Calculated properties

1. GdPdAs (Pnma): DFT-r2SCAN density 9.54 g/cm³, energy above competing phases 7 meV/atom, cohesive energy 4.93 eV/atom, states at Fermi level 0.04 per eV per atom